Simulation summary

Within r2SCAN molecular dynamics, one impact of a neutral 50 eV Ar atom on dimerized Si(100) (2×1) with a single F chemisorbed on every dimer atom (θ = 75°, impact parameters 0.63 Å to F at 1.5 Å above the top and 1.83 Å to F at 1.5 Å above the top, T = 0 K, depth z positive into the slab from the highest host atom, z < 0 above it) (remark: one trajectory, not a mean) is found to have a potential energy gained by the system at time 0.8 fs of -0.01 eV, a potential energy gained by the system at time 5 fs of 0.01 eV, a potential energy gained by the system at time 9.2 fs of 0.02 eV, a potential energy gained by the system at time 13.4 fs of 0.01 eV, a potential energy gained by the system at time 17.6 fs of -0.01 eV and a potential energy gained by the system at time 21.7 fs of -0.02 eV.